First-principles data

crystal & space group & case & functional & computed widest band gap in the vicinity of the Fermi level [eV] & computed gap between the highest occupied and lowest unoccupied levels [eV] & total magnetic moment per cell [Bohr magnetons] & largest atomic spin magnetic moment [Bohr magnetons] \\
\hline
orthorhombic Li3BS3 & Pnma & boron-site beryllium, on 1 of 4 sublattice sites & HSE06 & 3.337 & 0.035 & 1 & 0.192 \\